Simulation summary

| Formula | Symmetry | Method | Remark | Formation enthalpy [eV atom⁻¹] |
|---|---|---|---|---|
| SrAgZn2Ga | Imm2 | r2SCAN meta-GGA | - | -0.29 |
| Zr2HfN | C2 | DFT-LDA | doubtful: it includes the strain energy of another functional's geometry | -1.14 |